r2SCAN, against HSE06's band edges run on La₃InO₆ (Cmc2₁, No. 36), Liᵢ finished: defect's donor level, below the conduction-band bottom = 0.62 eV, defect's acceptor level, above the valence-band top = 3.67 eV, defect's deepest level, from the nearer band edge = 0.62 eV
r2SCAN, against HSE06's band edges run on GaAl2P3 (Cc), V on Al's site finished: defect's donor level, below the conduction-band bottom = 1.94 eV, defect's acceptor level, above the valence-band top = 2.06 eV, defect's deepest level, from the nearer band edge = 0.35 eV
r2SCAN, against HSE06's band edges run on tetragonal AIS, vanadium atom occupying an In lattice site finished: defect's donor level, below the conduction-band bottom = 0.89 eV, defect's deepest level, from the nearer band edge = 0.58 eV, peak of the defect's emission = 0.64 eV, defect's classical barrier to capture = 0.41 eV
r2SCAN, against HSE06's band edges run on Zn₃BeSe₄ (P-43m, No. 215), Fe_Zn finished: defect's donor level, below the conduction-band bottom = 2.25 eV, defect's acceptor level, above the valence-band top = 2.48 eV, defect's deepest level, from the nearer band edge = 0.74 eV
r2SCAN+rVV10, against HSE06's band edges run on bismuth(III) sulfide (Bi₂S₃) (Pnma, No. 62), Niᵢ finished: defect's donor level, below the conduction-band bottom = 0.52 eV, defect's deepest level, from the nearer band edge = 0.76 eV
r2SCAN+rVV10, against HSE06's band edges run on Ag₂MgGeSe₄ (I-4, No. 82), Pdᵢ finished: defect's donor level, below the conduction-band bottom = 1.36 eV, defect's deepest level, from the nearer band edge = 0.22 eV
r2SCAN, against HSE06's band edges run on boron carbide (B₄C) (Cm, No. 8), Co_B finished: defect's donor level, below the conduction-band bottom = 2.80 eV, defect's acceptor level, above the valence-band top = 2.34 eV, defect's deepest level, from the nearer band edge = 1.46 eV
r2SCAN, against HSE06's band edges run on Y2MoO6 (C2/c), interstitial H finished: defect's donor level, below the conduction-band bottom = 0.99 eV, defect's deepest level, from the nearer band edge = 0.99 eV, formation energy of interstitial H⁺ at the valence-band top, from H2 gas = -1.62 eV
r2SCAN, against HSE06's band edges run on Sr₃Ga₄O₉ (P-1, No. 2), Cᵢ finished: defect's donor level, below the conduction-band bottom = 1.32 eV, defect's acceptor level, above the valence-band top = 3.61 eV, defect's deepest level, from the nearer band edge = 1.75 eV
r2SCAN, against HSE06's band edges run on baddeleyite (zirconium dioxide), Pt_Zr finished: defect's donor level, below the conduction-band bottom = 4.17 eV, defect's acceptor level, above the valence-band top = 2.93 eV, defect's deepest level, from the nearer band edge = 2.27 eV
r2SCAN, against HSE06's band edges run on molybdenum dinitride (MoN₂) (P-6m2, No. 187), Br_N finished: defect's donor level, below the conduction-band bottom = 0.37 eV, defect's deepest level, from the nearer band edge = 0.62 eV
r2SCAN, against HSE06's band edges run on YMoN₃ (C2/c, No. 15), As_Mo finished: defect's donor level, below the conduction-band bottom = 1.64 eV, defect's acceptor level, above the valence-band top = 1.34 eV, defect's deepest level, from the nearer band edge = 1.34 eV